Ga5As2Sb3 in R3m, +1.5% biaxial strain in the (0001) plane by DFT-PBEsol → D(E) averaged from about 0.2 eV below to about 0.2 eV above E_F 0.047 states/eV per atom, strain-induced change in total energy 4.246 meV atom⁻¹, mean biaxial stress (tension positive) 1.777 GPa
Bi2OS2 in P4/nmm, at 2 GPa by HSE06+D3 → dilatation ΔV/V -2.856 %
MnFeCo2Pb2 in Pmc21 by DFT-PBEsol → net magnetic moment μ 1.32 μB per atom
Ta8Ru3Mg in P4/mmm, No. 123 by DFT-PBEsol → volume per atom 16.7 Å^3/atom
SrSnSb2O8 in C2/m, No. 12 by SevenNet-l3i5 (machine-learned potential) → isotropic shear modulus μ (Hill approximation) 23.47 GPa, Young's modulus (Voigt–Reuss–Hill average) 57.88 GPa, isotropic Poisson ratio (VRH) 0.233, aggregate compressional wave velocity V_P 3.722 km s⁻¹, speed of sound (shear waves, polycrystal) 2.197 km s⁻¹, elastic-constant Debye temperature T_D 285.0 K
MnCo in Pm-3m, No. 221, +3% uniaxial strain along [001] by MACE-MPA-0 (machine-learned potential) → strain-induced change in total energy 5.327 meV atom⁻¹, axial stress under uniaxial loading (tensile positive) 4.515 GPa
Mg2Hg2SeTe3 in R3m, No. 160 by DFT-PBEsol (remark: doubtful: it relaxed to a cell whose proportions differ from the given one's by over 8%) → volume per atom 32.4 Å^3/atom
BaSr3Hf4O12 in Amm2, No. 38 by DFT (r2SCAN) (remark: doubtful) → formation energy from the elements -3.74 eV atom⁻¹
CaLa2TiP4 in P2/m, on the lattice of CaY2TiP4 by vdW-DF-cx → D(E) averaged from about 0.2 eV below to about 0.2 eV above E_F 0.228 states/eV per atom
SiClF3 (chlorotrifluorosilane) in Cmc2_1, No. 36, at 3 GPa by rVV10 → calculated electronic band gap 5.91 eV
BaSrAu4Sn4 in P4mm by PET-OMat-S (machine-learned potential) (remark: without LO-TO splitting) → top zone-centre optical mode 157 cm⁻¹
Cr3Hf2Ta3C8 in P2/m, +1.5% uniaxial strain along [001] by DFT (r2SCAN) → D(E) averaged from about 0.4 eV below to about 0.4 eV above E_F 0.316 states/eV per atom, spin polarization near E_F 38.36 %, largest local magnetic moment (spin contribution) 2.419 Bohr magnetons
MgBePb2P4 in I-4, No. 82 by DFT (r2SCAN) → hole effective mass (harmonic mean over directions) 0.172 m0, isotropic shear modulus μ (Hill approximation) 33.65 GPa, Young's modulus (Voigt–Reuss–Hill average) 85.47 GPa, stiffness matrix element C11 88.14 GPa, stiffness matrix element C12 48.04 GPa
CoNiAl2 in P4/mmm, No. 123 by SCAN → calculated electronic band gap 0.00 eV
YMn2Co2 in I4/mmm, No. 139 by MACE-MPA-0 (machine-learned potential) (remark: not the ground state) → bulk modulus 80 GPa
Co5Ge3 in Cmmm, +1.2% biaxial strain in the (010) plane by DFT-PBEsol → net magnetic moment μ 0.10 μB per atom